Simulation summary

Q: What does r2SCAN+rVV10 give for Hf adatom on free-standing O-doped 1H-WS₂ monolayer (one upper-face S replaced by O) (deposited from above, final relaxed position) (remark: this method missed its lab check)?
A: The out-of-plane position relative to the sheet center plane is 2.32 Å.

Q: What does rev-vdW-DF2 give for 1H-NbS₂ monolayer, free-standing, with one top-side S point vacancy and one Nb atom (deposited from above, final relaxed position) (remark: the same calculation in r2SCAN+rVV10 missed its lab check)?
A: The out-of-plane position relative to the sheet center plane is 2.04 Å.

Q: What does r2SCAN+rVV10 give for lone sodium atom on a free-standing one-layer 1T-ZrS₂ membrane with one missing S atom in the top face (deposited from above, final relaxed position) (remark: this method missed its lab check)?
A: The out-of-plane position relative to the sheet center plane is 3.03 Å.

Task: estimate the rev-vdW-DF2 result for 1H-TaS₂ monolayer, free-standing, with one top-side S point vacancy and one Na atom (deposited from above, final relaxed position) (remark: the same calculation in r2SCAN+rVV10 missed its lab check).
Answer: out-of-plane position relative to the sheet center plane 3.03 Å

Q: What does r2SCAN+rVV10 give for one nickel atom on an unsupported hexagonal BN monolayer with a 21.8° tilt boundary of five- and seven-membered rings, with B-B bonds (deposited from above, final relaxed position) (remark: this method missed its lab check)?
A: The out-of-plane position relative to the sheet center plane is 1.94 Å.

Q: What does r2SCAN+rVV10 give for one W atom on a substrate-free GaSe single layer with an isolated Se vacancy in the uppermost Se plane (deposited from above, final relaxed position) (remark: this method missed its lab check)?
A: The out-of-plane position relative to the sheet center plane is 2.57 Å.

Q: What does r2SCAN+rVV10 give for K adatom on free-standing O-doped 1H-WSe₂ monolayer (one upper-face Se replaced by O) (deposited from above, final relaxed position) (remark: this method missed its lab check)?
A: The out-of-plane position relative to the sheet center plane is 3.56 Å.

Q: What does r2SCAN+rVV10 give for lone tantalum atom on a free-standing one-layer 1T-ZrS₂ membrane with one missing S atom in the top face (deposited from above, final relaxed position) (remark: this method missed its lab check)?
A: The out-of-plane position relative to the sheet center plane is 2.13 Å.

Q: What does r2SCAN+rVV10 give for lone calcium adatom on suspended monolayer 1H-WSe₂ with a tungsten monovacancy (deposited from above, final relaxed position) (remark: this method missed its lab check)?
A: The out-of-plane position relative to the sheet center plane is 3.23 Å.

Q: What does r2SCAN+rVV10 give for one Rh atom on free-standing monolayer 1H-WS2 with two neighbouring S vacancies in the upper face (where it lands from below) (remark: this method missed its lab check)?
A: The out-of-plane position relative to the sheet center plane is -2.74 Å.

Q: What does r2SCAN+rVV10 give for one tantalum atom on an unsupported hexagonal BN monolayer with a 21.8° tilt boundary of five- and seven-membered rings, with B-B bonds (relaxed adsorption configuration, approached from below) (remark: this method missed its lab check)?
A: The out-of-plane position relative to the sheet center plane is -1.39 Å.

Task: estimate the r2SCAN+rVV10 result for lone ruthenium atom on a free-standing one-layer 1T-PtSe₂ membrane with one missing Se atom in the top face (transition state for permeation through the layer) (remark: the top is a crossing of two electronic states).
Answer: out-of-plane position relative to the sheet center plane -2.32 Å, electrons lost by Ru according to Bader charge analysis 0.45 e, Hirshfeld magnetic moment of Ru 2.23 Bohr magnetons, M_tot 2 Bohr magnetons, minimum Ru–Se separation 2.41 Å and sheet deformation energy 0.24 eV

Q: What does r2SCAN+rVV10 give for Mo adatom on free-standing O-doped 1H-WSe₂ monolayer (one upper-face Se replaced by O) (deposited from above, final relaxed position) (remark: this method missed its lab check)?
A: The out-of-plane position relative to the sheet center plane is 3.34 Å.

Task: estimate the r2SCAN+rVV10 result for one Mn atom on a substrate-free GaS single layer with an isolated S vacancy in the uppermost S plane (deposited from above, final relaxed position) (remark: this method missed its lab check).
Answer: out-of-plane position relative to the sheet center plane 2.70 Å

Q: What does r2SCAN+rVV10 give for one Cu atom on a substrate-free GaS single layer with an isolated S vacancy in the uppermost S plane (at its most stable site)?
A: The out-of-plane position relative to the sheet center plane is 0.21 Å, the electrons lost by Cu according to Bader charge analysis is -0.19 e, the Hirshfeld magnetic moment of Cu is 0.11 Bohr magnetons, the M_tot is 1 Bohr magnetons, the minimum Cu–Ga separation is 2.29 Å and the minimum Cu–S separation is 2.46 Å.

Task: estimate the rev-vdW-DF2 result for Li adatom on free-standing O-doped 1H-TaS₂ monolayer (one upper-face S replaced by O) (relaxed adsorption configuration, approached from below) (remark: the same calculation in r2SCAN+rVV10 missed its lab check).
Answer: out-of-plane position relative to the sheet center plane -3.05 Å